* amorphous HfO<sub>2</sub> with 6.7 OH per 100 Å² of surface, reaction O-H* + Hf(NMe2)4 → O-Hf(NMe2)3* + HNMe2 (Hf(NMe2)4 = tetrakis(dimethylamido)hafnium) at a full inhibitor layer of (3-aminopropyl)triethoxysilane (bound by APTES + H* → SiC7H18NO2* + C2H6O; 1.7 per nm²), less one molecule per cell,, 1.19 nm² supercell, gas pressure 10 Pa: transition-state theory on HSE06-D3(BJ)//r2SCAN+rVV10 (remark: not checked against measurements; one patch of a glass that a learned potential made; the reference layer relaxed to a lower form; with estimated vibrations) log10 of the net rate per site in s⁻¹, ignoring competing reactions (150 °C) 4.1, log10 of the net rate per site in s⁻¹, ignoring competing reactions (250 °C) 4.1, log10 of the net rate per site in s⁻¹, ignoring competing reactions (350 °C) 3.7
* clean (111) surface of copper, reaction [C2H3O2]* + Ru(PhEt)(Et-chd) → [C2H3O2]Ru(PhEt)* + Et-chd (Ru(PhEt)(Et-chd) = (1-ethyl-1,4-cyclohexadiene)(ethylbenzene)ruthenium) at a full inhibitor layer of acetic acid (bound by AcOH → C2H3O2* + ½ H2; 6.7 per nm²), surface cell area 1.48 nm²: rev-vdW-DF2//r2SCAN+rVV10 (remark: not checked against measurements; from a constrained structure, not a true saddle; the true top may be higher) transition-state energy (relative to the separated reactants) 1.65 eV, activation barrier (from the adsorbed state) 2.15 eV
* TiN(111), with a full layer of O in the places of the next N, and H on one O in three, carrying the product of O-H* + Mo(NMe2)4 → O-Mo(NMe2)3* + HNMe2, H2 adsorbed, surface cell area 0.93 nm²: transition-state theory on r2SCAN+rVV10 (remark: not checked against measurements; the precursor's own reaction is doubtful) Arrhenius activation energy of molecular desorption (250 °C) 0.03 eV, log10 of the prefactor of molecular desorption in s⁻¹ (250 °C) 13.2, log10 of the rate constant of molecular desorption in s⁻¹ (150 °C) 12.8, log10 of the rate constant of molecular desorption in s⁻¹ (250 °C) 12.9, log10 of the rate constant of molecular desorption in s⁻¹ (350 °C) 12.9, log10 of the rate constant of molecular desorption in s⁻¹ (450 °C) 12.9
* disordered RuO2 layer on Ru(0001), with 3.8 OH per nm² (a model of ruthenium's native oxide), reaction Ru(EtCp)2 → C14H17Ru* + H* (by C-H scission; Ru(EtCp)2 = bis(ethylcyclopentadienyl)ruthenium) at a full inhibitor layer of butylphosphonic acid (bound by BuPO3H2 + OH* → PC4H10O3* + H2O; 3.8 per nm²), less one molecule per cell,, 1.57 nm² cell: rev-vdW-DF2//r2SCAN+rVV10 (remark: not checked against measurements; a higher saddle may lie on the way; an unconfirmed saddle; its electronic state is in doubt; one patch of a glass that a learned potential made; the reference layer relaxed to a lower form) transition-state energy (relative to the separated reactants) 1.66 eV, activation barrier (from the adsorbed state) 2.44 eV, shift of the transition-state energy by the inhibitor (inhibited less uninhibited surface, each at its best site) 1.86 eV
* uncovered cubic TaN(100) in a distorted form, reaction MoO2Cl2 → MoO2Cl* + Cl* at a full inhibitor layer of pyridine (bound by pyridine → C5H4N* + ½ H2; 5.2 per nm²), surface cell area 1.54 nm²: optB88-vdW//r2SCAN+rVV10 (remark: not checked against measurements; the adsorbed precursor is ionized, so this holds only at about one per cell; the ideal slab's distortion is peculiar to this cell; the reference layer relaxed to a lower form) activation barrier (from the adsorbed state) 2.87 eV
* O-MoH(C<sub>5</sub>H<sub>5</sub>)<sub>2</sub>*-modified a-SiO<sub>2</sub> (4.1 OH per square nanometre), the chemisorbed product of O-H* + MoCp2H2 → O-MoH(C<sub>5</sub>H<sub>5</sub>)<sub>2</sub>* + H<sub>2</sub>, reaction MoH(C5H5)2* + H2 → MoH2(C5H5)2* + H* (with that H on an atom that held the fragment, and then MoC10H12 leaves to the gas), surface cell area 1.45 nm²: r2SCAN+rVV10 (remark: not checked against measurements; one patch of a glass that a learned potential made; the precursor's own reaction is doubtful; the slab has a lower form) reaction energy (from the separated reactants to the adsorbed products) -0.31 eV, reaction energy (from the separated reactants to the separated products) 0.87 eV, desorption energy of the gaseous product 1.19 eV
* AlN(0001) with a mixed 3:1 NH<sub>2</sub>:NH<sub>3</sub> termination, one group on every top Al atom, reaction N-H* + MoOCl4 → N-MoOCl3* + HCl, surface cell area 1.00 nm²: rev-vdW-DF2//r2SCAN+rVV10 (remark: not checked against measurements; the polar slab has an unscreened field) reaction energy (from the separated reactants to the separated products, with the surface annealed) -0.81 eV
* bare Ru(0001), reaction Ru(tmm)(CO)3 → Ru(tmm)(CO)2* + CO* (Ru(tmm)(CO)3 = tricarbonyl(trimethylenemethane)ruthenium) at a full inhibitor layer of 1-octanethiol (bound by OctSH → C8H17S* + ½ H2; 5.7 per nm²), 1.57 nm² cell: rev-vdW-DF2//r2SCAN+rVV10 (remark: not checked against measurements; a higher saddle may lie on the way; an unconfirmed saddle; the inhibitors move aside, over an unknown barrier) transition-state energy (relative to the separated reactants) 2.47 eV, activation barrier (from the adsorbed state) 2.72 eV, shift of the transition-state energy by the inhibitor (inhibited less uninhibited surface, each at its best site) 5.80 eV
* clean (110) surface of tungsten, reaction Mo(CO)6 → Mo(CO)5* + CO* at a full inhibitor layer of aniline (bound by aniline → C6H6N* + ½ H2; 2.7 per nm²), less one molecule per cell,, surface cell area 1.48 nm²: optB88-vdW//r2SCAN+rVV10 (remark: not checked against measurements; other bonds change too) reaction energy (from the separated reactants to the adsorbed products) -3.66 eV
* bare WC(0001), ending in W, reaction HfCp(NMe2)3 → Hf(C5H5)(NMe2)2* + NMe2* (HfCp(NMe2)3 = (cyclopentadienyl)tris(dimethylamido)hafnium), 0.88 nm² cell, gas at 10 Pa: transition-state theory on rev-vdW-DF2//r2SCAN+rVV10 (remark: this method missed its lab check on sticking probabilities; crowded by its periodic images; the product can fall back, so it assumes a further step that takes 1 s; with estimated vibrations) log10 of the net rate per site in s⁻¹, ignoring competing reactions (150 °C) -8.3, log10 of the net rate per site in s⁻¹, ignoring competing reactions (250 °C) -6.9, log10 of the net rate per site in s⁻¹, ignoring competing reactions (350 °C) -5.9, log10 of the net rate per site in s⁻¹, ignoring competing reactions (450 °C) -5.2
* clean (111) surface of platinum, reaction Hf(NMe2)4 → C8H23HfN4* + H* (by C-H scission; Hf(NMe2)4 = tetrakis(dimethylamido)hafnium) at a full inhibitor layer of acetic acid (bound by AcOH → C2H3O2* + ½ H2; 7.2 per nm²), less one molecule per cell,, 1.67 nm² supercell, gas pressure 10 Pa: transition-state theory on r2SCAN+rVV10 (remark: not checked against measurements; a product has no bond to the surface, and might desorb; from a constrained structure, not a true saddle; with estimated vibrations) log10 of the reverse rate constant in s⁻¹ (250 °C) 10.7
* NH<sub>2</sub>/OH/NH-terminated amorphous Si<sub>2</sub>N<sub>2</sub>O (1.7, 3.4 and 3.4 groups/nm², respectively), reaction O-H* + Ru(PhEt)(Et-chd) → O-Ru(PhEt)(Et-chd·H)* (Ru(PhEt)(Et-chd) = (1-ethyl-1,4-cyclohexadiene)(ethylbenzene)ruthenium), surface cell area 1.18 nm²: r2SCAN+rVV10 (remark: not checked against measurements; its edge-sharing tetrahedra may be unusually reactive; one patch of a glass that a learned potential made; the slab has a lower form) reaction energy (from the separated reactants to the adsorbed products) -0.53 eV
* amorphous WO<sub>3</sub> with 4.1 OH/nm² (model of the native oxide on W), H2 adsorbed on a full inhibitor layer of 3-hexyne (bound by hexyne + H* → C6H11*; 2.7 per nm²), 1.46 nm² supercell, gas pressure 10 Pa: transition-state theory on HSE06-D3(BJ)//r2SCAN+rVV10 (remark: r2SCAN+rVV10 missed its lab check on layers' densities and losses; one patch of a glass that a learned potential made) log10 of the equilibrium fractional coverage by the intact molecule, ignoring reactions (250 °C) -8.7
* Mo(110) surface covered by half a monolayer of oxygen on triply coordinated sites in a (2×1) pattern, reaction [C4H9S]* + MoO2Cl2 → Cl* + [C4H9S]MoO2Cl at a full inhibitor layer of butanethiol (bound by BuSH → C4H9S* + ½ H2; 5.0 per nm²), surface cell area 1.82 nm²: r2SCAN+rVV10 (remark: not checked against measurements; from a constrained structure, not a true saddle; the top may be a constrained point on the way into the layer) transition-state energy (relative to the separated reactants) 0.61 eV
* bare NiAl(110) surface, reaction Hf(MeCp)2Me(OMe) → Hf(MeCp)2Me* + OMe* (Hf(MeCp)2Me(OMe) = methoxo(methyl)bis(methylcyclopentadienyl)hafnium), 0.92 nm² supercell, gas pressure 10 Pa: transition-state theory on optB88-vdW//r2SCAN+rVV10 (remark: r2SCAN+rVV10 missed its lab check on sticking probabilities; a lower path may exist; crowded by its periodic images; the product can fall back, so it assumes a further step that takes 1 s; with estimated vibrations) log10 of the net rate per site in s⁻¹, ignoring competing reactions (150 °C) -10.6, log10 of the net rate per site in s⁻¹, ignoring competing reactions (250 °C) -11.8, log10 of the net rate per site in s⁻¹, ignoring competing reactions (350 °C) -12.7, log10 of the net rate per site in s⁻¹, ignoring competing reactions (450 °C) -13.2
* Co native oxide surface model: wurtzite CoO(0001), 5.7 OH/nm², all bridging, reaction [C4H10O3P]* + Ru(tmm)(CO)3 → [C4H10O3P]Ru(tmm)(CO)2* + CO (Ru(tmm)(CO)3 = tricarbonyl(trimethylenemethane)ruthenium) at a full inhibitor layer of butylphosphonic acid (bound by BuPO3H2 → PC4H10O3* + H*; 2.8 per nm²), surface cell area 1.40 nm²: r2SCAN+rVV10 (remark: not checked against measurements) reaction energy (from the separated reactants to the adsorbed products) 0.85 eV, reaction energy (from the separated reactants to the separated products) 0.83 eV